amorphous Ga-Zn-O with Ga:Zn = 1:5, Zn atom (with a share of the trapped electrons; neighbours O at 1.94, 2.10 and 2.14 Å; nearest metal Zn at 2.42 Å; 1.59 Å from the defect) at an O vacancy (charge 0; the missing O was bonded to 1 Ga and 2 Zn; nearest metals Zn at 1.6 Å, Zn at 1.6 Å, Ga at 2.4 Å, Zn at 2.7 Å and Zn at 2.8 Å); HSE06 on r2SCAN geometries (remark: such values missed their lab check; a learned potential made the glass; the sign means little, as η is near 1); ⁶⁷Zn C_Q -23.4 MHz; electric field gradient asymmetry parameter 0.97
bare molybdenum (110) substrate, band of the symmetric stretch of H bonded to Mo and Si (mixed with the antisymmetric stretch of H bonded to Mo and Si; 4 modes per cell) at the reacting site after the step Si2H6 → SiH3* + SiH3*, slab model with a cell area of 1.1 nm²; rev-vdW-DF2 (remark: such values missed their lab check in r2SCAN+rVV10; the product may have lower forms); intensity-weighted mean harmonic frequency 1456 1/cm
Ge-capped Si(001)-(2×1) surface, otherwise clean, reaction CH2* → CH* + H* (decomposition of an adsorbed fragment; the group's H moves to a surface Ge atom that is three or more bonds from its site) bridging neighbouring atoms of two dimers in one row (Ge and Ge), computational cell spanning 2.36 nm^2; RPBE//r2SCAN+rVV10 (remark: not checked against measurements; the surface rearranged as it relaxed); reaction energy (to the product, at the best site found) 0.28 eV
interstitial O in amorphous Ga2O3, at a site where it rests at charge 0 as a peroxide ion, with O bonded to Ga at 1.93 Å, Ga at 1.95 Å, and O bonded to Ga at 1.93 Å; HISS (remark: a learned potential made the glass; not checked against measurements, and a related check on crystals missed; a single hole may be bound too weakly; one site in one model; includes a lasting rearrangement of the glass); effective electron correlation energy (U) -0.74 eV
AlP (F-43m) with Ge on 3.12% of the P sites (7.6×10²⁰ cm⁻³), periodic array of neutral dopants, at the undoped r2SCAN lattice, site symmetry -43m, no spin-orbit coupling; LAK on r2SCAN geometries (remark: not checked against measurements; another form is close in energy, and other methods may prefer it; its carriers are neither clearly free nor bound; the valence band edge is ill-defined); calculated centre of gravity of the majority-spin impurity band in the band gap above the top of the valence band 0.13 eV; calculated lower edge of the majority-spin in-gap impurity band relative to the VBM 0.00 eV; calculated in-gap IB maximum, E_max − Ev (majority spin) 0.26 eV; majority-spin in-gap impurity band (IB) filling factor 100 %; fraction of the majority-spin in-gap impurity band localized on Ge 26 %; proportion of the impurity-induced majority-spin gap states on the germanium atom's nearest neighbours 13 %
H interstitial near the amorphous La2O3/amorphous SiO2 interface, 3.1 Å from interface 1 in a-La2O3, coordinated by 1 La and 1 O in the +1 charge state and by 3 La in the -1 charge state; DFT-HSE06 (remark: one site in one model; this method missed its lab check; includes rebonding); mass-weighted displacement ΔQ between charge states +1 and -1 23.9 amu^½ Å
amorphous Ga-Zn-O with Ga:Zn = 2:1, O atom (bonded to 3 Ga; 3.46 Å from the defect) at an O vacancy (charge 0; the missing O was bonded to 2 Ga and 1 Zn; nearest metals Zn at 1.3 Å, Ga at 1.6 Å, Ga at 2.8 Å, Ga at 3.2 Å and Ga at 3.5 Å); DFT-r2SCAN (remark: such values missed their lab check; a learned potential made the glass; includes a lasting rearrangement of the glass); C_Q(¹⁷O) 6.07 MHz; electric field gradient asymmetry parameter 0.23
rutile SnO2 [P42/mnm], Nb on Sn's site next to a vacancy of Sn, charge -2, spin 1/2, about C1 symmetry, nucleus: Sn with 6 O at 1.94 to 2.10 Å, 4.73 Å from the atom with the most spin; PBEsol on HSE06 geometries (remark: the isotropic part lacks core polarization); ¹¹⁹Sn isotropic hyperfine parameter 38.1 MHz; anisotropic part (A∥ − a)/2 of the ¹¹⁹Sn hyperfine interaction -3.09 MHz
hydroxyl-covered m-HfO2(-111) with terminal OH at 2.3/nm², bridging OH at 2.3/nm² and H2O at 2.3/nm², F atom (bonded to Hf of the surface) of reacted NF3 (split into FNO (with O from the slab, with no bond to the surface) and 2 × F (on Hf)), coverage = 0.76/nm2; PBEsol ΔSCF on r2SCAN+rVV10 geometries (remark: not checked against measurements; other products may be lower); F 1s XPS chemical shift referenced to the F atom bonded to N in the free NF3 molecule -6.18 eV
amorphous In-Ga-O with In:Ga = 1:1, O atom (of those within 4 Å) whose 1s level changes most at an O vacancy (charge +2); HSE06 ΔSCF on r2SCAN geometries (remark: not checked against measurements; a learned potential made the glass; without the cell's charged background, about 0.2 eV higher per unit of positive charge; some sites aren't minima in HSE06; some sites include a lasting rearrangement of the glass); O 1s BE shift vs. the defect-free film's O mean (average of 38 sites) 0.34 eV; lowest O 1s core-level shift among 38 sites, relative to the mean O 1s binding energy of the defect-free film -0.86 eV; O 1s core-level binding energy shift relative to the O average in the defect-free film (maximum over 38 sites) 1.28 eV; average O 1s binding energy of the 10 sites bonded to 2 In and 1 Ga minus the average for O in the defect-free film 0.22 eV; average O 1s binding energy of the 3 sites bonded to 2 In and 2 Ga minus the average for O in the defect-free film 0.98 eV; O 1s BE shift vs. the defect-free film's O mean (average of the 3 sites with 3 In as bonded neighbors) -0.13 eV
Mg replacing Al at the coincident-site interface formed by Al-terminated θ-CuAl2(001) and TiN(001), solute on an Al site, 1.0 Å from the interface, 0.72 nm²/solute, 1:4 matched surface cells, rotated 0°, TiN strained by 0.3%/0.3%; DFT-r2SCAN (remark: not checked against measurements; an idealized interface, with no sites tried inside the TiN); ΔE_seg from a substitutional site in bulk CuAl2 (negative = attractive) -0.06 eV
gas-phase dissociative electron attachment e⁻ + SeCl(NEt2) → Se(NEt2) + Cl⁻; ωB97M-V//ωB97X-D3(BJ) (remark: not checked against measurements); thermochemical threshold Eth(0 K) -1.04 eV
alpha-AlF3 (01-12) slab with one surplus AlF3 formula unit on the surface, ligand transfer F* + B(CH3)3 → CH3* + BF(CH3)2, which hands CH3 to the added Al atom (originally bonded to 5 F), in-plane supercell area: 1.92 nm2; HSE06-D3(BJ)//r2SCAN+rVV10 (remark: r2SCAN+rVV10 missed its lab check on barriers; a higher saddle may lie on the way; the saddle covers only a later part of the step; the saddle covers only part of the step); reverse activation energy from the adsorbed products 0.70 eV
bare ruthenium (0001) substrate, band of the symmetric C-H stretch of CH3 bonded to Al (one mode per cell) at the reacting site after the step AlMe3 → AlMe2* + Me*, slab model with a cell area of 1.0 nm²; rev-vdW-DF2 (remark: not checked against measurements; the product may have lower forms); surface-normal component of the infrared intensity per cell 5.7 km/mol
a-InGaZnO (In:Ga:Zn = 1:3:2), Ga atom (bonded to 4 O; 3.77 Å from the defect) at an O vacancy (charge +2; the missing O was bonded to 2 Ga and 1 Zn; nearest metals Ga at 2.0 Å, Zn at 2.2 Å, Ga at 2.2 Å, Ga at 2.9 Å and Ga at 2.9 Å); HSE06 on r2SCAN geometries (remark: such values missed their lab check; a learned potential made the glass); ⁷¹Ga quadrupolar coupling constant C_Q 22.6 MHz
zircon-type ZrSiO4, N_O-P_Si, charge +1, spin 1/2, about Cs symmetry, nucleus: P with 3 O at 1.54 Å and 1 N at 1.63 Å, part of the defect, 1.63 Å from the atom with the most spin; DFT-HSE06 (remark: the isotropic part lacks core polarization); ³¹P principal hyperfine coupling constant (smallest in magnitude) -84.9 MHz; median-magnitude eigenvalue of A(³¹P) -85.2 MHz; ³¹P principal hyperfine coupling constant (largest in magnitude) -91.4 MHz